formula & symmetry & case & functional & remark & result \\
\hline
ZrSnSe4 & - & sheet, -2.4% uniaxial strain in its plane, at right angles to a shortest lattice vector & DFT (PBE) & - & DOS within ~0.2 eV of EF 0.205 states/eV per atom; strain energy 2.787 meV per atom; σ2D (uniaxial, tensile positive) -0.937 N/m \\
Pb6SSe2Te3 & C2/m & - & DFT (PBEsol) & - & minimum first-shell distance around Se 3.057 angstrom; longest Se–neighbour distance in the first coordination sphere 3.064 angstrom \\
NaAgSe & P4/nmm & - & WC & without LO-TO splitting & highest optical phonon frequency at Γ 169 cm^-1 \\
delta-MoN & P63mc & -1% biaxial strain in the (0001) plane & revPBE & - & DOS within ~0.4 eV of EF 0.415 states/eV per atom \\